DFT results

BaMgAu2In (I-4m2) by r²SCAN => reflectance (λ = 450 nm) 54 %, reflectance (λ = 550 nm) 62 %, reflectance (λ = 633 nm) 71 %, reflectance (λ = 650 nm) 72 %
Y3Ru3Ge2Si (P-62m) by r²SCAN => reflectance (λ = 450 nm) 42 %, reflectance (λ = 550 nm) 48 %, reflectance (λ = 633 nm) 55 %, reflectance (λ = 650 nm) 57 %
Ba2RhGa3 (P63/mmc) by r²SCAN => reflectance (λ = 450 nm) 44 %, reflectance (λ = 550 nm) 42 %, reflectance (λ = 633 nm) 48 %, reflectance (λ = 650 nm) 48 %
PtCu4Zn4 (I4/mmm) by r²SCAN => reflectance (λ = 450 nm) 52 %, reflectance (λ = 550 nm) 61 %, reflectance (λ = 633 nm) 77 %, reflectance (λ = 650 nm) 79 %
MgIn9Ga2 (P4/mmm) by r²SCAN => reflectance (λ = 450 nm) 91 %, reflectance (λ = 550 nm) 90 %, reflectance (λ = 633 nm) 90 %, reflectance (λ = 650 nm) 90 %
Sr4Au2Bi5 (P2/m) by r2SCAN+rVV10 => reflectance (λ = 450 nm) 45 %, reflectance (λ = 550 nm) 63 %, reflectance (λ = 633 nm) 65 %, reflectance (λ = 650 nm) 66 %
Ac4NiRhBr2 (P2/m) by r2SCAN+rVV10 => reflectance (λ = 450 nm) 33 %, reflectance (λ = 550 nm) 30 %, reflectance (λ = 633 nm) 36 %, reflectance (λ = 650 nm) 38 %
BaMgIn3 (I4mm) by r²SCAN => reflectance (λ = 450 nm) 64 %, reflectance (λ = 550 nm) 60 %, reflectance (λ = 633 nm) 59 %, reflectance (λ = 650 nm) 60 %